Computed values

With DFT (r2SCAN), we obtain for a neutral vacancy on the Mn sublattice in Hf2MnIr (Fm-3m) (simulation box of 32 atoms) a D(E) averaged from about 0.4 eV below to about 0.4 eV above EF of 0.246 states/eV per atom.
With DFT (LDA), we obtain for substitutional Pt on the Au site (site 3 of 4) in Pd3Au7 (C2/m) (2.86% Pt-doped) a D(E) averaged from about 0.4 eV below to about 0.4 eV above EF of 0.450 states/eV per atom.